With HSE06@PBE, we obtain for Ba5Cl2Br8 (P4/n) a calculated direct band gap of 5.619 eV.